The point defect H_i in wurtzite BeO (net spin 0 μB at charge +1 and 1 μB at charge 0, in a metastable form at charge +1) was studied in HSE06 (remark: one charge is never the lowest (negative U); one vibration describes it poorly; from an extrapolated curve; such values missed their lab check), where its S (q = 0, from the q = +1 geometry) equals 38.

Within harmonic transition-state theory on rev-vdW-DF2, the reaction Ta(N(CH3)2)5(NH)* → Ta(HN(CH3)2)(N(CH3)2)4N* on N-terminated ε-TaN(10-11) (remark: this method missed its lab check on barriers; only an estimate, as no saddle converged) is found to have a log10(kf/s⁻¹) at 200 °C of 2.5, a log10(kf/s⁻¹) at 300 °C of 4.6, a log10(kf/s⁻¹) at 400 °C of 6.1 and a log10 of the reverse rate coefficient in s⁻¹ at 300 °C of 3.1.

Within RPBE//r2SCAN+rVV10, the reaction Ga(C2H5)3(g) + NH2* → NH(Ga(C2H5)2)* + C2H6(g) (exchange with a surface group; the two bonds swap partners) at a surface Al atom on otherwise clean AlN(10-10) (a neighbouring N bears H, 1.23 nm² cell) (remark: not checked against measurements; crowded by its periodic images) is found to have an Ea from the adsorbed state of 1.70 eV, a TS energy vs. separated reactants of 1.14 eV and a reverse activation barrier measured from the adsorbed final state of 1.37 eV.

Within r2SCAN+rVV10, an MFM capacitor at V = 0 (film: Pca21 ZrO2 (001), both electrodes: W (110)) (8 cation planes thick, bcc W strained to fit the film, abrupt single-domain model, polarization counted from cubic fluorite, with 1/2 O removed and 1/2 N added for each outermost cation at its top interface, polarized away from the top interface, planes counted from the interface that the polarization points away from) (remark: not checked against measurements) is found to have a layer-averaged cation Bader charge (cation layer 1) of 2.45 e, a layer-averaged cation Bader charge (cation layer 2) of 2.68 e, a layer-averaged cation Bader charge (cation layer 3) of 2.68 e, a layer-averaged cation Bader charge (cation layer 4) of 2.68 e, a layer-averaged cation Bader charge (cation layer 5) of 2.68 e and a layer-averaged cation Bader charge (cation layer 6) of 2.68 e.

Within RPBE//rev-vdW-DF2, the reaction Ru(C2H5)Cp(CO)2* → Ru(C2H5)(CO)2* + (Cp)* on Ru(0001) precovered with 10.1 H per nm² (1.59 nm² cell) (remark: the barrier may be too high, as the path starts above the reactants' lowest state; the search may have missed a lower arrangement of the layer; DFT didn't follow the whole path; the clean surface's value is doubtful) is found to have a TS energy shift, covered minus clean surface, gas-referenced of 1.18 eV.

a bilayer of SnSSe (Se-Sn-S from the bottom) on SnSSe (S-Sn-Se from the bottom) in AbC AcB stacking (sites lettered from the bottom, anions in capitals) was studied in rev-vdW-DF2 with spin-orbit coupling (remark: not checked against measurements), where its interlayer electrostatic potential difference (top minus bottom, averaged over each layer's atoms) equals 15.3 mV.

The Zr_Sc–Zr_Sc center in C-type Sc2O3 (charge -2, on the Sc site with 6 O at 2.08 to 2.16 Å, atom: O with 2 Sc at 2.01 to 2.15 Å and 2 Zr at 2.04 to 2.14 Å, 2.0 Å from the defect) was studied in PBEsol ΔSCF on r2SCAN geometries (remark: such values missed their lab check), where its O 1s BE shift vs. pristine crystal equals -0.03 eV.

Within HISS, the Al_Si–H_i center in 4H-SiC (space group P6_3mc, #186) (on the quasi-cubic site of Si, net spin 1 μB at charge -1 and 0 μB at charge -2) (remark: one charge is never the lowest (negative U); the pair isn't bound at some charges; such barriers missed their lab check, and real ones can be far lower) is found to have a classical barrier for electron capture at charge state -1 (configuration-coordinate diagram) of 0.19 eV, a ΔEb for e⁻ capture (Marcus), initial charge state -1 of 0.24 eV and a Marcus barrier for hole capture in charge state -2 of 0.32 eV.

The point defect Ca_Ni in NiAl (space group Pm-3m, #221) (rich limits set by the pure elements or spontaneous vacancies, ignoring other compounds) was studied in RPBE on r2SCAN geometries (remark: not checked against measurements; may not be converged with the cell's size), where its heat of solution of bulk calcium at the Ni-rich limit equals 3.87 eV and its heat of solution of bulk calcium at the Al-rich limit equals 2.83 eV.

Within HSE06 on r2SCAN geometries, an O atom (bonded to 1 In, 1 Ga and 1 Zn; 3.02 Å from the defect) at an O vacancy with one H 2.5 Å away (charge -1; as H on metal; the missing O was bonded to 2 In, 1 Ga and 1 Zn; the metals nearest to the vacant site are In at 1.8 Å, In at 1.9 Å, Ga at 2.3 Å, Zn at 2.5 Å and Zn at 3.7 Å) in amorphous In-Ga-Zn-O (In:Ga:Zn = 1:3:2) (remark: such values missed their lab check; a learned potential made the glass; metals trap two of the electrons, and in HSE06 such forms are almost never as stable as charge +1) is found to have a ¹⁷O quadrupole coupling C_Q (eQV_zz/h) of 5.67 MHz.

Within harmonic transition-state theory on RPBE//rev-vdW-DF2, cyclo[C(CHCH)CHCHCHCH]* → cyclo[C(CHC)CHCHCHCH]* + H* on the Al-terminated (10-11) surface of Ni2Al3 is found to have a log10(kf/s⁻¹) at 200 °C of 4.0, a log10(kf/s⁻¹) at 300 °C of 5.7, a log10(kf/s⁻¹) at 400 °C of 6.8 and a lg(k_rev/s⁻¹) at 300 °C, site-normalised, unit coverages of 2.7.

Within G0W0@ωB97X-D3(BJ)//ωB97X-D3(BJ), gaseous Mn(EtCp)2 (name: bis(ethylcyclopentadienyl)manganese) (remark: not checked against measurements; a ground state's spin is unsure) is found to have an IE of occupied level 13, numbered from the top with degenerate levels merged of 13.0 eV, an IE of occupied level 14, numbered from the top with degenerate levels merged of 13.4 eV, an IE of occupied level 15, numbered from the top with degenerate levels merged of 13.6 eV, an IE of occupied level 16, numbered from the top with degenerate levels merged of 13.7 eV, an IE of occupied level 17, numbered from the top with degenerate levels merged of 14.5 eV and an IE of occupied level 18, numbered from the top with degenerate levels merged of 15.1 eV.

Within optB88-vdW//rev-vdW-DF2, the reaction Cu(Cp)* → Cu(cyclo[CCHCHCHCH])* + H* on Al/Cu-terminated η2-CuAl(001) (axes b < c < a) (remark: this method puts whole depositions too far uphill) is found to have a ΔrE for separately adsorbed species of 0.06 eV.

Within r2SCAN, wurtzite GaN co-doped with Li (4.17% of cation sites) and Si (8.33% of cation sites) (stress-free, one quasi-random Ga42Si4Li2N48 cell, lowest unconstrained path found for polarization reversal in 48 formula units) (remark: not checked against measurements) is found to have a ferroelectric switching barrier of 105.7 meV per formula unit.

The point defect Sr_Hf in ferroelectric orthorhombic HfO2 (net spin 2 μB at charge +2 and 1 μB at charge +1, in a metastable form at charge +1) was studied in r2SCAN (remark: the same atoms are lower as another defect; one charge would lose its carrier to a band; the host itself traps this carrier about as well; this method missed its lab check), where its charge-state transition level (2+/+) referenced to the VBM equals -0.03 eV and its charge-state transition level (2+/+) under the CBM equals 4.97 eV.

Within LAK on r2SCAN geometries, an O atom (bonded to 4 In at 2.14 to 2.28 Å) in amorphous indium-zinc oxide (5:1 In:Zn) (defect-free, quenched sample 4) (remark: such values missed their lab check; a learned potential made the glass; the sign means little, as η is near 1) is found to have a ¹⁷O quadrupole coupling C_Q (eQV_zz/h) of -1.46 MHz.

Within G0W0@ωB97X-D3(BJ)//ωB97X-D3(BJ), gaseous MnI(CO)2 (name: dicarbonyliodomanganese) (remark: not checked against measurements) is found to have an IE of occupied level 7, numbered from the top with degenerate levels merged of 10.3 eV, an IE of occupied level 8, numbered from the top with degenerate levels merged of 10.9 eV, an IE of occupied level 9, numbered from the top with degenerate levels merged of 11.4 eV, an IE of occupied level 10, numbered from the top with degenerate levels merged of 11.4 eV, an IE of occupied level 11, numbered from the top with degenerate levels merged of 15.4 eV and an IE of occupied level 12, numbered from the top with degenerate levels merged of 15.8 eV.

an Zr atom occupying an W site in amorphous Ni55W45 (mean over sites) was studied in PBEsol on r2SCAN geometries (remark: not checked against measurements; a learned potential made the glass; some hops end in hardly any well; only 1 site gave a value; sites were chosen for an easy hop of the host's atom), where its vacancy-mediated migration barrier into an adjacent W vacancy equals 0.37 eV.

Within HSE06, the Se_Si–V_Si center in Si-I (in its lowest form at each charge) is found to have a P_min (q = +1, EF at VBM), lowest principal value of the elastic dipole tensor Pij (P > 0 for expansion) of -20.6 eV, an intermediate principal component of the defect elastic dipole in charge state +1, Fermi energy at the valence-band maximum, positive for a defect that expands the host of -3.8 eV and a P_max(q = +1, EF = E_VBM), largest eigenvalue of the elastic dipole tensor (positive = expansion) of 3.2 eV.

an As dangling bond (backed by two Ga) near the interface of Al2O3 on As-terminated GaAs(001) (0.7 Å into the GaAs from interface 1, the upper As-terminated (001) face of GaAs against Al2O3, total charge 0, reaction: As-H → H in one of that atom's back bonds) was studied in r2SCAN (remark: one path at one site in one model; the bonds that change differ from those named; the products have a lower arrangement; not checked against measurements), where its barrier height for the reverse reaction equals 0.07 eV and its reaction energy, ΔE equals 1.62 eV.

Within HSE06, an O atom (bonded to 2 Si at 1.63 to 1.65 Å with an angle of 166°; 4.7 Å from the defect's centre; 2.6 Å into the amorphous SiO2 from the Si/SiO2 interface at the channel's lower face) at an O vacancy (charge 0; 0.9 Å into the amorphous Hf0.5Zr0.5O2 from the SiO2/Hf0.5Zr0.5O2 interface nearest the channel's lower face) in a stack of Hf0.5Zr0.5O2/SiO2 on Si(001) (remark: one small model of the interface) is found to have a ground-state IAO charge of O of -0.92 e.

SiH3SiH2SiH2 adsorbed on Si-terminated Mo3Si(110) precovered with 8.9 Si per nm² (1.35 nm² cell) was studied in optB88-vdW//rev-vdW-DF2 (remark: the same calculation in rev-vdW-DF2 missed its lab check on clean surfaces), where its formation energy w.r.t. SiH4(g) + H2(g) equals -0.81 eV.

Within rev-vdW-DF2, B_i (intralayer) in free-standing monolayer 1T-PtSe2 (remark: such values missed their lab check) is found to have a charge-state transition level (+/0) referenced to the VBM of 0.20 eV, a charge-state transition level (+/0) under the CBM of 1.10 eV, an ε(+1/0) − E_vac of -5.66 eV, a charge-state transition level (0/−) referenced to the VBM of 1.11 eV, a charge-state transition level (0/−) under the CBM of 0.19 eV and an ε(0/-1) − E_vac of -4.75 eV.

Within PBE0-D3(BJ) on r2SCAN+rVV10 geometries, the reaction Si-C + CH3OH → Si-OCH3 + H-C of one molecule with one Si-C bond in hydrogenated amorphous silicon carbide (SiC:H) with 42% H (modelled as Si40C44H60) (mean over 3 typical bonds) (remark: barely checked against measurements; the glass is a bond-switching model; probably about 0.2 eV too low, to judge by coupled cluster on molecules; at some sites a higher saddle may lie on the way) is found to have an E(TS) − E(free molecule) − E(empty glass) of 3.01 eV and an activation energy relative to the molecule's lowest-energy state next to the bond of 2.87 eV.